MACE-MPA-0+D3(BJ) (machine-learned potential) gives a neutral Ga<sub>i</sub> center in AsGa<sub>3</sub>P<sub>2</sub> in P3m1 (relative to the pure elements, supercell of 48 atoms) an energy of formation of 1.9 eV.